DFT results

Formula, System, Functional, Remark, Hf 4f XPS binding energy difference (solid vs. Fermi level minus gas-phase HfF4 vs. vacuum level) [eV]
"metal-insulator-metal stack (amorphous HfO2, TiN(001) electrodes, O excess of 5.2 atoms/nm²)", Hf atom (bonded to 5 O at 2.00 to 2.14 Å and 1 F at 2.06 Å; bonded to the added F; 3.1 Å into the amorphous HfO2 from the electrode's outer plane) at interstitial F (2.5 Å into the amorphous HfO2 from the electrode's outer plane) in a stack, LAK ΔSCF on r2SCAN geometries, "atoms' shifts narrowly missed their lab check; one small model of the interface; the stack has a lower, rebuilt form; includes a wider rearrangement of the stack; atoms move off their sites; the oxide's binding energies are probably too high", -8.75
W(001)/Hf0.5Zr0.5O2/W(001) heterostructure with Hf0.5Zr0.5O2 in the orthorhombic phase, Hf atom (bonded to 5 O at 2.06 to 2.27 Å and 2 W at 3.37 to 3.47 Å; 2.0 Å into the orthorhombic Hf0.5Zr0.5O2 from the electrode's outer plane that the polarization points towards) in a stack, LAK ΔSCF on r2SCAN geometries, "atoms' shifts narrowly missed their lab check; one small model of the interface; a final state screened by an electron from the metal, up to 1 eV under the poorly screened one; the oxide's binding energies are probably too high", -9.55
monoclinic HfO2(010) between Pt(111) electrodes, Hf atom (bonded to 5 O at 2.06 to 2.25 Å and 2 Pt at 2.72 to 3.27 Å; 2.5 Å into the monoclinic HfO2(010) from the electrode's outer plane) in a stack, PBEsol ΔSCF on r2SCAN geometries, atoms' shifts narrowly missed their lab check; one small model of the interface; the oxide's binding energies are probably too high, -8.99
TaC(001)/m-HfO2(001)/TaC(001) stack, Hf atom (bonded to 4 O at 1.88 to 2.28 Å and 1 Ta at 3.08 Å; 3.0 Å into the monoclinic HfO2(001) from the electrode's outer plane) in a stack, r2SCAN ΔSCF, atoms' shifts narrowly missed their lab check; one small model of the interface; the oxide's binding energies are probably too high, -9.22
monoclinic HfO2(010) between Mo(110) electrodes, Hf atom (bonded to 4 O at 2.02 to 2.12 Å and 2 Mo at 2.96 to 3.32 Å; 2.6 Å into the monoclinic HfO2(010) from the electrode's outer plane) in a stack, PBEsol ΔSCF on r2SCAN geometries, "atoms' shifts narrowly missed their lab check; one small model of the interface; a final state screened by an electron from the metal, up to 1 eV under the poorly screened one; the oxide's binding energies are probably too high", -9.31
orthorhombic Hf0.5Zr0.5O2 between TiN(111) electrodes, Hf atom (bonded to 6 O at 2.04 to 2.42 Å; 2.7 Å into the orthorhombic Hf0.5Zr0.5O2 from the electrode's outer plane that the polarization points away from) in a stack, r2SCAN ΔSCF, "atoms' shifts narrowly missed their lab check; one small model of the interface; the stack's own moments are left out; a final state screened by an electron from the metal, up to 1 eV under the poorly screened one; the oxide's binding energies are probably too high", -8.71